Simulation summary

Pd4InBi7 in P-43m was studied in DFT-r2SCAN, where its shear modulus equals 15 GPa and its Young's modulus equals 43 GPa.
The (11-1) surface of MgHfNb6O11 in P21/m was studied in DFT-r2SCAN, where its surface energy equals 1.40 J/m².
KNaCa3Co8Ge8 in I4mm was studied in r2SCAN+rVV10 (remark: the magnetic order is undecided), where its largest atomic moment equals 0.54 μB, its magnetisation equals 0.00 T, its size of the spin polarisation at Fermi level equals 0.00 % and its lead of parallel spins over the best other order equals -1 meV per magnetic atom.
Rb4Y2CdHfO8 in P312 was studied in r2SCAN+rVV10, where its computed band gap equals 3.75 eV.
Within DFT-r2SCAN, the (110) surface plane of Sc2Ir3Al9 in Cmcm is found to have a surface energy of 1.73 J/m².
Within DFT-HSE06, Be2GaPN4 in Pc is found to have a computed least direct gap of 6.61 eV.
Within DFT-r2SCAN, CoPt2Al6 in Immm is found to have a formation energy of -0.71 eV per atom.
The (10-1) surface of NaCuS2 in C2/m was studied in DFT-r2SCAN, where its surface energy equals 0.22 J/m².